First-principles data

Calculations on Sr$_6$PN$_2$I$_3$ (C2/m) with r²SCAN+rVV10 yield a mean Bader basin volume (Sr) of 19.9 Å³, a mean Bader basin volume (P) of 40.0 Å³, a mean Bader basin volume (N) of 24.6 Å³ and a mean Bader basin volume (I) of 46.3 Å³.
With r²SCAN, we obtain for ordered LiTa$_{0.5}$Nb$_{0.5}$O$_2$ (P-6m2) a mean Bader basin volume (Li) of 2.9 Å³, a mean Bader basin volume (Ta) of 11.3 Å³, a mean Bader basin volume (Nb) of 11.2 Å³ and a mean Bader basin volume (O) of 11.9 Å³.